DFT results

1. (101)-oriented alpha-cristobalite SiO₂ with 4.9 Q3 Si-OH surface sites per nm², band of the Si-O stretch of OH bonded to Si and Zr (one mode per cell) at the reacting site after the step Zr-O-H* + HfCl4 → Zr-O-HfCl3* + HCl (earlier: ZrCl4 binds at O-H and loses Cl as HCl, then H2O replaces the grafted group's Cl with OH, releasing HCl (three times)), 1.6 nm² cell: rev-vdW-DF2 (remark: the product may have lower forms) mean length of the stretching bonds 1.696 Å
2. (0001) surface of β-Si₃N₄ bearing 6.0 NH₂ and 6.0 NH per square nanometer, band of the Si-N stretch of NH2 bonded to Si (mixed with the bend of NH bonded to two Si; motion of the slab's own bonds; 2 modes per cell) at the reacting site after the step N-HfCl3* + NH3 → N-HfCl2(NH2)* + HCl (earlier: HfCl4 binds at N-H and loses Cl as HCl), 1.5 nm² cell: rev-vdW-DF2 (remark: the product may have lower forms) mean length of the stretching bonds 1.751 Å
3. a-InGaZnO₄ with 6.9 surface OH sites per nm², band of the O-H stretch of hydrogen-bonded OH bonded to Ga and In (one mode per cell) at the reacting site before the step O-H* + O-SiH2(NHtBu)* → (O)2SiH2* + tBuNH2 (earlier: SiH2(NHtBu)2 binds at O-H and loses NHtBu as tBuNH2), 1.2 nm² cell: rev-vdW-DF2 (remark: one small patch, and a learned potential made the glass) mean length of the stretching bonds 1.007 Å
4. AlN(101̄0) fully covered with Al–OH and N–H groups (one adsorbate per top-layer Al or N), band of the O-H stretch of OH bonded to Al (one mode per cell) at the reacting site after the step O-H* + HfCl4 → O-HfCl3* + HCl, 0.9 nm² cell: r2SCAN+rVV10 (remark: the product may have lower forms) mean length of the stretching bonds 0.961 Å, Cartesian force constant between the bond's two atoms (along the bond) 50.4 eV/Å²
5. uncovered (110) face of molybdenum, band of the C-H stretch of CH3 bonded to three Mo (the higher in wavenumber of 2 such; one mode per cell) at the reacting site after the step Pt(MeCp)Me3 → Pt(MeCp)Me2* + Me*, 1.1 nm² cell: rev-vdW-DF2 (remark: other bonds also changed, which the equation doesn't show; the product may have lower forms) mean length of the stretching bonds 1.110 Å
6. otherwise H-saturated Si(110) surface, band of the Si-H stretch of SiH bonded to three Si (one mode per cell) at the reacting site before the step Cl* + H* → HCl(g) (at two top atoms that face each other across a trough (Ge-Cl and Ge-H)), 1.3 nm² cell: r2SCAN+rVV10 mean length of the stretching bonds 1.489 Å, Cartesian force constant between the bond's two atoms (along the bond) 16.3 eV/Å²
7. hydroxylated α-Al₂O₃(0001) slab bearing 15.3 bridging OH per square nanometer of surface, band of the symmetric Al-O stretch of OH bonded to two Al and Hf (mixed with the symmetric Hf-O stretch of OH bonded to Hf; one mode per cell) at the reacting site before the step O-H* + O-Hf(OH)3* → (O)2Hf(OH)2* + H2O (earlier: HfCl4 binds at O-H and loses Cl as HCl, then H2O replaces the grafted group's Cl with OH, releasing HCl (three times)), 1.4 nm² cell: r2SCAN+rVV10 mean length of the stretching bonds 1.880 Å, Cartesian force constant between the bond's two atoms (along the bond) 6.2 eV/Å²
8. bare W(110), band of the symmetric W-N stretch of N bonded to two C and two W (mixed with the motion of the slab's own bonds; one mode per cell) at the reacting site after the step SiMe3(NMe2) → SiMe3* + NMe2*, 1.1 nm² cell: DFT (PBEsol) (remark: the product may have lower forms) mean length of the stretching bonds 2.199 Å
9. uncovered (0001) face of ruthenium, band of the symmetric C-H stretch of CH2 bonded to C and Zn (one mode per cell) at the reacting site before the step ZnEt* → Zn* + Et* (earlier: ZnEt2 dissociates at its bond to Et), 1.0 nm² cell: DFT (PBEsol) mean length of the stretching bonds 1.105 Å
10. uncovered (111) face of iridium, band of the antisymmetric N-C stretch of CH3 bonded to N (mixed with the rock of CH3 bonded to N; the higher in wavenumber of 2 such; 3 modes per cell) at the reacting site after the step Hf(NMe2)4 → Hf(NMe2)3* + NMe2*, 1.0 nm² cell: rev-vdW-DF2 (remark: the product may have lower forms) mean length of the stretching bonds 1.462 Å
11. OH/H₂O-terminated GaN(0001) (3:1 ratio, all surface Ga atoms capped), band of the O-H stretch of OH bonded to Ga (2 modes per cell), 1.0 nm² cell: DFT (PBEsol) (remark: the slab has an unscreened polarization field; another conformer than in r2SCAN+rVV10) mean length of the stretching bonds 0.975 Å
12. bare (101̄0) surface of wurtzite ZnO, band of the antisymmetric Zn-O stretch of O bonded to Mo and three Zn (mixed with the antisymmetric Mo-O stretch of O bonded to Mo and three Zn; the higher in wavenumber of 2 such; one mode per cell) at the reacting site after the step MoO2Cl2 → MoO2Cl* + Cl*, 1.3 nm² cell: r2SCAN+rVV10 (remark: the product may have lower forms) mean length of the stretching bonds 2.036 Å, Cartesian force constant between the bond's two atoms (along the bond) 3.8 eV/Å²
13. clean germanium (100) surface with p(2×2) dimer buckling, band of the Ge-N stretch of N bonded to two C and Ge (the higher in wavenumber of 2 such; one mode per cell) at the reacting site after the step Hf(NEtMe)4 → Hf(NEtMe)3* + NEtMe*, 1.3 nm² cell: DFT (PBEsol) (remark: another conformer than in r2SCAN+rVV10; the product may have lower forms) mean length of the stretching bonds 1.880 Å
14. fluorinated monoclinic HfO2(-111), with 18.3 F per nm², band of the Hf-F stretch of F bonded to three Hf (mixed with the skeletal bend at Hf bonded to four F and three O; skeletal bend at Hf bonded to five F and three O; 3 modes per cell), 1.3 nm² cell: rev-vdW-DF2 mean length of the stretching bonds 2.225 Å